Calculated properties

Compound & Symmetry & Theory & ⟨d⟩ from the Te site to its 4 NNs [Å] \\
\hline
MgZn$_{4}$CdTe$_{6}$ & C2, monoclinic & DFT (PBEsol) & 2.688 \\